First-principles data

BaVN$_3$ (space group No. 63), at 8 GPa; hybrid DFT (HSE06) (remark: without LO-TO splitting); highest Γ-point phonon frequency 1264 1/cm